| Formula | System | Method | Hirshfeld atomic charge of Ni [e] | Allyl ligand charge (Hirshfeld) [e] | Total Hirshfeld charge on the hfac ligand [e] |
|---|---|---|---|---|---|
| gaseous Ni(allyl)(hfac) | name: (allyl)(hexafluoroacetylacetonato)nickel | ωB97X-D3(BJ) | 0.17 | 0.12 | -0.29 |